An O atom (bonded to 2 In, 1 Ga and 1 Zn; 2.77 Å from the defect) at interstitial H (charge -1; as H on metal; nearest metals In at 1.7 Å, Zn at 2.5 Å, Ga at 2.7 Å, Ga at 2.7 Å and Ga at 3.6 Å) in a-InGaZnO4 (cooling rate 3 K/ps) was studied in r2SCAN (remark: such values missed their lab check; a learned potential made the glass; usually not the lowest form at this charge; includes a lasting rearrangement of the glass), where its quadrupole coupling C_Q of ¹⁷O equals 1.05 MHz and its field-gradient asymmetry η equals 0.70.